Q: What does ωB97M-V//r²SCAN+rVV10 give for MoF6 adsorbed on amorphous InGaZnO4 with 6.9 OH per nm² (coverage 0.86 per nm², reacted: MoOF6 (with O from the surface, on In and Zn)) (remark: not checked against measurements; one small patch, and a learned potential made the glass; the surface is metastable, as it has a lower form; other products may be lower)?
A: The reactive adsorption energy from the gas (negative if exothermic) is -2.71 eV.

Q: What does transition-state theory on r²SCAN+rVV10 give for one NH3 molecule in low-density a-SiO₂ (bottleneck of one cell, ring = 8 Si + 8 O, d(bottleneck center–nearest atom) = 2.74 Å in the unperturbed host, guest–host d_min = 2.21 Å for H···O) (remark: not checked against measurements; the glass is a bond-switching model; may hold only below about 10^2 Pa; the top is approximate, as no saddle converged; uncertain by an order of magnitude or more; a real film may be far more permeable)?
A: The log₁₀ gas permeability in mol·m/(m²·s·Pa), that cell, dilute limit, 25 °C is -13.0.